r²SCAN+rVV10//rev-vdW-DF2 gives the reaction 2 Ru(Me-amd)2(CO)2(g) + 6 SiH3Cl(g) → Ru2Si3(s) + 4 CH3NCCH2(g) + 3 SiCl2(g) + 4 HCN(g) + 4 CO(g) + 15 H2(g) (Me-amd: N,N'-dimethylacetamidinate) (remark: this method missed its lab check, putting depositions too far uphill) an electronic reaction energy of 20.87 eV, a reaction free energy with each gas at 1 bar (200 °C) of 3.90 eV, a reaction free energy with each gas at 1 bar (300 °C) of 0.91 eV and a reaction free energy with each gas at 1 bar (400 °C) of -2.10 eV.

PBEsol ΔSCF on r²SCAN+rVV10 geometries predicts that a surface Hf atom (bonded to 3 O and 4 F, and to N of the adsorbate; 2.7 Å below the adsorbate-free surface's top heavy atom) beside intact adsorbed N2 on amorphous HfO2 with 6.7 F per nm² (coverage 0.84 per nm²) (remark: its lab check passed, but had no case like this; one small patch, and a learned potential made the glass; the surface is metastable, as it has a lower form; less sure for a transition metal in a compound) has a core-level Hf 4f7/2 binding-energy shift (relative to the substrate's own line) of 0.88 eV.